With HSE03, we obtain for a Fe_W center (next to 6 S) in a sheet of W2MoS4Se2 (16.7% Fe doping) (remark: doubtful: the run may have ended in a false, metastable or unconverged electronic or spin state) an electron affinity of 4.88 eV.
With DFT-PBE, we obtain for a B_Si center (site 8 of 8) in monoclinic GeSi2 (space group Cm, monoclinic) (1 in every 16 substituted) (remark: doubtful: it includes the strain energy of another functional's geometry) a ΔE_sub of 0.93 eV.
Calculations on a neutral O vacancy (site 2 of 3) in In2O3 (space group R3m) (35-atom cell, O-rich) with PBEsol+D3 yield an energy of formation of 3.30 eV.
With PET-OMat-S+D3(BJ) (machine-learned potential), we obtain for a neutral Va_W center (next to 2 S and 4 Se) in monoclinic W2Mo3S3Se7 (space group Cm, monoclinic) (30 atoms per supercell, pure elements as reference) an energy of formation of 4.79 eV.
With DFT-PBEsol, we obtain for Sc3AlInN5 (space group Cm) an average distance between In and its 6 nearest neighbours of 2.287 Å and an average distance between Al and its 6 nearest neighbours of 2.142 Å.
Calculations on a Cd_Tl center (next to 1 As and 3 P) in rhombohedral TlAlPAs (space group R3m, rhombohedral) (1 in every 8 substituted) with DFT (LDA) yield a computed occupied-unoccupied gap of 0.000 eV.
With PW91, we obtain for the (001) face-centered cubic Li surface (17.2 Å thick film) (remark: doubtful: it includes the strain energy of another functional's geometry) a surface energy per unit area of 0.48 J/m².
Calculations on the (100) surface of NiCu (space group C2/m) (12.1 Å film) with vdW-DF-C09 (remark: doubtful: it includes the strain energy of another functional's geometry) yield a surface energy per unit area of 2.43 J/m².
With DFT (LDA), we obtain for a 2D sheet of trigonal ZrSSe (space group P3m1, trigonal) (3L) (remark: doubtful) an E_vac − E_VBM of 5.87 eV.
Calculations on triclinic Si3GeN4O2 (space group P1, triclinic) with DFT-PBE yield an energy of mixing ΔE_mix (reference states: Si2N2O and Ge2N2O, both in space group Cmc21) of 2.384 meV atom⁻¹.
Calculations on the (100) tetragonal Sb2POCl surface (space group P4/nmm, tetragonal) (3.9 Å thick film) with DFT-PBEsol yield a surface energy per unit area of 0.22 J/m².
With LAK, we obtain for a neutral Va_Ti center (14-fold site) in hexagonal Ti6BSi2 (space group P-62m, hexagonal) (27 atoms per supercell, pure elements as reference) (remark: doubtful: it includes the strain energy of another functional's geometry) an energy of formation of 3.98 eV.